With PBEsol, with the gap widened to HSE06's, we obtain for ZnBe2S3 [Imm2] (carriers: holes) a high-frequency dielectric constant with the band gap corrected to the HSE06 value of 5.0 and a static dielectric constant with the band gap corrected to the HSE06 value of 7.6.
With PBEsol, with the gap widened to HSE06's, we obtain for Ba2AuBi [Fm-3m] (carriers: holes) a high-frequency dielectric constant with the band gap corrected to the HSE06 value of 19.8 and a static dielectric constant with the band gap corrected to the HSE06 value of 35.4.
With PBEsol, with the gap widened to HSE06's, we obtain for Mg2Al2Se4S [P-3m1] a high-frequency dielectric constant with the band gap corrected to the HSE06 value of 5.3 and a static dielectric constant with the band gap corrected to the HSE06 value of 10.2.
Calculations on ordered Na0.5Li0.5O [P63/mmc] (carriers: electrons) with PBEsol, with the gap widened to HSE06's yield a high-frequency dielectric constant with the band gap corrected to the HSE06 value of 2.4 and a static dielectric constant with the band gap corrected to the HSE06 value of 5.8.
With PBEsol, with the gap widened to HSE06's, we obtain for CsCl-type rubidium hydride (carriers: holes) a high-frequency dielectric constant with the band gap corrected to the HSE06 value of 3.0 and a static dielectric constant with the band gap corrected to the HSE06 value of 12.8.
Calculations on aurous chloride [P42/ncm] (carriers: holes) with PBEsol, with the gap widened to HSE06's yield a high-frequency dielectric constant with the band gap corrected to the HSE06 value of 4.9 and a static dielectric constant with the band gap corrected to the HSE06 value of 5.6.
With PBEsol, with the gap widened to HSE06's, we obtain for 4H-plumbous iodide [P63mc] (carriers: holes) a high-frequency dielectric constant with the band gap corrected to the HSE06 value of 5.5 and a static dielectric constant with the band gap corrected to the HSE06 value of 17.8.
Calculations on NaLi2H3 [Immm] (carriers: holes) with PBEsol, with the gap widened to HSE06's yield a high-frequency dielectric constant with the band gap corrected to the HSE06 value of 3.3 and a static dielectric constant with the band gap corrected to the HSE06 value of 11.5.